DFT results

Formula & Space group & System & Functional & Result \\
\hline
hexagonal N5Nb3Ti2 & No. 187 & +1.6% biaxial strain in the (0001) plane, other dimensions held & LDA & mean nearest-neighbour (NN) spacing 2.182 angstrom; shortest bond length from Ti to its first coordination sphere 2.148 angstrom; maximum first-shell bond length around titanium 2.186 angstrom \\
tetragonal Ni2PdSi3 & No. 99 & +2% uniaxial strain along [100], other dimensions held & LDA & mean nearest-neighbour (NN) spacing 2.320 angstrom; shortest bond length from Pd to its first coordination sphere 2.401 angstrom; maximum first-shell bond length around palladium 2.780 angstrom \\
rock-salt LiCl & Fm-3m & +4.5% biaxial strain in the (110) plane, other dimensions held & PBEsol & mean nearest-neighbour (NN) spacing 2.588 angstrom; shortest bond length from Cl to its first coordination sphere 2.588 angstrom; maximum first-shell bond length around chlorine 2.644 angstrom \\
rhombohedral GaIn3O6 & No. 146 & +2.4% shear strain between [0001] and [11-20] & PBE & mean nearest-neighbour (NN) spacing 2.072 angstrom; shortest bond length from In to its first coordination sphere 2.124 angstrom; maximum first-shell bond length around indium 2.330 angstrom \\